Calculated properties

Ni3B2 in Immm, orthorhombic, +2% uniaxial strain along [001]
functional: PET-OMat-S (machine-learned potential)
volume: 8.6 Å³/atom